{"formula": "C54 titanium disilicide", "case": "+2.4% axial strain along [001] at fixed cross-section", "xc": "DFT (LDA)", "density of states within about 0.2 eV of the Fermi level [states/eV per atom]": 0.396}
{"formula": "tetragonal CdHfZn", "sg": "I4mm", "xc": "DFT (r2SCAN)", "density of states within about 0.2 eV of the Fermi level [states/eV per atom]": 0.510, "mean Fermi velocity [10⁵ m/s]": 5.649, "Drude plasma energy (mean over directions) [eV]": 5.079, "Drude plasma energy (in the basal plane) [eV]": 5.647, "Drude plasma energy (along c) [eV]": 3.688, "resistivity times mean free path, ρλ (mean over directions) [10⁻¹⁶ Ω m²]": 12.02}
{"formula": "monoclinic Ag6Zn", "sg": "C2/m", "xc": "SG4", "density of states within about 0.2 eV of the Fermi level [states/eV per atom]": 0.275}
{"formula": "In5AsSb4", "sg": "R3m", "xc": "SG4", "density of states within about 0.2 eV of the Fermi level [states/eV per atom]": 0.049}
{"formula": "trigonal Ti6O", "sg": "P-31m", "case": "biaxially strained by +2% in the (11-20) plane", "xc": "DFT-PBEsol", "density of states within about 0.2 eV of the Fermi level [states/eV per atom]": 0.833, "energy relative to the unstrained cell [meV/atom]": 8.749, "mean in-plane stress, positive in tension [GPa]": 4.433}
{"formula": "CSi3", "sg": "P-6m2", "case": "+2.25% biaxial strain in the (0001) plane", "xc": "DFT (LDA)", "density of states within about 0.2 eV of the Fermi level [states/eV per atom]": 0.134}
{"formula": "hexagonal molybdenum monophosphide", "sg": "P-6m2", "xc": "DFT (r2SCAN)", "density of states within about 0.2 eV of the Fermi level [states/eV per atom]": 0.376, "mean Fermi velocity [10⁵ m/s]": 6.367, "shear modulus (Hill average) [GPa]": 146.4, "Young's modulus (Hill average) [GPa]": 362.3, "elastic constant C11 [GPa]": 366.5, "elastic constant C12 [GPa]": 122.1}
{"formula": "tetragonal La2LuSnN", "sg": "P4/mmm", "xc": "DFT (r2SCAN)", "density of states within about 0.2 eV of the Fermi level [states/eV per atom]": 0.801, "Drude plasma energy (mean over directions) [eV]": 3.871, "Drude plasma energy (in the basal plane) [eV]": 3.816, "Drude plasma energy (along c) [eV]": 3.979, "resistivity times mean free path, ρλ (mean over directions) [10⁻¹⁶ Ω m²]": 14.22, "resistivity times mean free path, ρλ (in the basal plane) [10⁻¹⁶ Ω m²]": 14.03}
{"formula": "rhombohedral PdSnF6", "sg": "R-3", "case": "biaxially strained by +0.75% in the (0001) plane", "xc": "mBEEF", "density of states within about 0.2 eV of the Fermi level [states/eV per atom]": 0.776, "energy relative to the unstrained cell [meV/atom]": -0.244, "mean in-plane stress, positive in tension [GPa]": 0.136}
{"formula": "tetragonal Hf4AlPb", "sg": "I422", "xc": "DFT-PBEsol", "density of states within about 0.2 eV of the Fermi level [states/eV per atom]": 0.619, "shear modulus (Hill average) [GPa]": 66.18, "Young's modulus (Hill average) [GPa]": 167.4, "elastic constant C11 [GPa]": 179.1, "elastic constant C12 [GPa]": 92.97, "elastic constant C13 [GPa]": 73.41}
{"formula": "orthorhombic MgScZr2", "sg": "Pmm2", "xc": "OFR2", "density of states within about 0.2 eV of the Fermi level [states/eV per atom]": 0.991, "mean Fermi velocity [10⁵ m/s]": 2.312}
{"formula": "cubic Sr3ZnO", "sg": "Pm-3m", "case": "cell parameters taken from Ca3ZnO", "xc": "hybrid DFT (HSE06)", "density of states within about 0.2 eV of the Fermi level [states/eV per atom]": 0.738}
{"formula": "monoclinic Y4AsSbBi2", "sg": "P2/m", "case": "cell parameters taken from Sc4AsSbBi2", "xc": "rev-vdW-DF2", "density of states within about 0.2 eV of the Fermi level [states/eV per atom]": 0.158}
{"formula": "rhombohedral Y2N", "sg": "R-3m", "case": "cell parameters taken from In2N", "xc": "r2SCAN-L", "density of states within about 0.2 eV of the Fermi level [states/eV per atom]": 0.874}
{"formula": "rhombohedral Y2SiSe", "sg": "R-3m", "case": "cell parameters taken from Sc2SiSe", "xc": "DFT-PBEsol", "density of states within about 0.2 eV of the Fermi level [states/eV per atom]": 0.265, "mean Fermi velocity [10⁵ m/s]": 4.999, "Drude plasma energy (mean over directions) [eV]": 2.911, "Drude plasma energy (in the basal plane) [eV]": 3.170, "Drude plasma energy (along c) [eV]": 2.306, "resistivity times mean free path, ρλ (mean over directions) [10⁻¹⁶ Ω m²]": 29.20}
{"formula": "Zr4CO", "sg": "P2/m", "xc": "BLYP", "density of states within about 0.2 eV of the Fermi level [states/eV per atom]": 0.967}
{"formula": "hexagonal Pd2Ge", "sg": "P-62m", "xc": "DFT (LDA)", "density of states within about 0.2 eV of the Fermi level [states/eV per atom]": 0.238}
{"formula": "rhombohedral Mg2NiZn3", "sg": "R-3m", "xc": "DFT (LDA)", "density of states within about 0.2 eV of the Fermi level [states/eV per atom]": 0.299}
{"formula": "Hf2Mo", "sg": "P4/mmm", "case": "on the lattice of Ta2Mo", "xc": "mBEEF", "density of states within about 0.2 eV of the Fermi level [states/eV per atom]": 1.226}
{"formula": "cubic MgYAg2", "sg": "Fm-3m", "xc": "WC", "density of states within about 0.2 eV of the Fermi level [states/eV per atom]": 0.741, "mean Fermi velocity [10⁵ m/s]": 5.022}
{"formula": "trigonal Hf3S3Se2Te", "sg": "P3m1", "xc": "r2SCAN+D3(BJ)", "density of states within about 0.2 eV of the Fermi level [states/eV per atom]": 0.157}
{"formula": "monoclinic Mo3C2", "sg": "C2/m", "xc": "DFT-PBEsol", "density of states within about 0.2 eV of the Fermi level [states/eV per atom]": 0.566}
{"formula": "cubic MgNbCu4", "sg": "F-43m", "case": "cell parameters taken from MgZrCu4", "xc": "hybrid DFT (HSE06)", "density of states within about 0.2 eV of the Fermi level [states/eV per atom]": 0.608}
{"formula": "LiBa2RuO6", "sg": "Fm-3m", "xc": "SOGGA", "density of states within about 0.2 eV of the Fermi level [states/eV per atom]": 0.529, "shear modulus (Hill average) [GPa]": 52.33, "Young's modulus (Hill average) [GPa]": 133.6, "elastic constant C11 [GPa]": 150.9, "elastic constant C12 [GPa]": 74.19, "elastic constant C44 [GPa]": 64.41}
{"formula": "orthorhombic IrRu3", "sg": "Pmmm", "xc": "hybrid DFT (HSE06)", "density of states within about 0.2 eV of the Fermi level [states/eV per atom]": 0.704, "mean Fermi velocity [10⁵ m/s]": 7.283}
{"formula": "hexagonal HfTa2", "sg": "P6/mmm", "xc": "DFT-PBEsol", "density of states within about 0.2 eV of the Fermi level [states/eV per atom]": 1.290, "mean Fermi velocity [10⁵ m/s]": 3.288, "Drude plasma energy (mean over directions) [eV]": 5.554, "Drude plasma energy (in the basal plane) [eV]": 5.784, "Drude plasma energy (along c) [eV]": 5.063, "resistivity times mean free path, ρλ (mean over directions) [10⁻¹⁶ Ω m²]": 7.334}
{"formula": "MoV4", "sg": "I4/m", "xc": "DFT (r2SCAN)", "density of states within about 0.2 eV of the Fermi level [states/eV per atom]": 1.321}
{"formula": "cubic Ca4Au", "sg": "Pm-3m", "case": "cell parameters taken from Ca4Ni", "xc": "DFT (r2SCAN)", "density of states within about 0.2 eV of the Fermi level [states/eV per atom]": 0.894, "Drude plasma energy (mean over directions) [eV]": 3.444, "resistivity times mean free path, ρλ (mean over directions) [10⁻¹⁶ Ω m²]": 20.94}
{"formula": "rhombohedral AgZn2Ga", "sg": "R3m", "case": "+3.38% shear, axes [1-100] and [11-20]", "xc": "r2SCAN+rVV10", "density of states within about 0.2 eV of the Fermi level [states/eV per atom]": 0.263, "mean Fermi velocity [10⁵ m/s]": 10.34}
{"formula": "tetragonal AuInGa2", "sg": "P4/mmm", "xc": "DFT (r2SCAN)", "density of states within about 0.2 eV of the Fermi level [states/eV per atom]": 0.379, "Drude plasma energy (mean over directions) [eV]": 8.816, "Drude plasma energy (in the basal plane) [eV]": 9.028, "Drude plasma energy (along c) [eV]": 8.376, "resistivity times mean free path, ρλ (mean over directions) [10⁻¹⁶ Ω m²]": 8.563, "resistivity times mean free path, ρλ (in the basal plane) [10⁻¹⁶ Ω m²]": 8.419}
{"formula": "tetragonal CaLa2Zn", "sg": "P4/mmm", "case": "biaxially strained by +1.6% in the (100) plane", "xc": "PBEsol+D3(BJ)", "density of states within about 0.2 eV of the Fermi level [states/eV per atom]": 0.951, "mean Fermi velocity [10⁵ m/s]": 2.510, "energy relative to the unstrained cell [meV/atom]": 1.772, "mean in-plane stress, positive in tension [GPa]": 0.661}
{"formula": "MnIr2Al", "sg": "Fm-3m", "case": "on the lattice of MnCo2Al", "xc": "hybrid DFT (HSE06)", "density of states within about 0.2 eV of the Fermi level [states/eV per atom]": 0.309, "spin polarisation near the Fermi level [%]": 57.01, "largest spin moment on one atom [μB]": 4.045}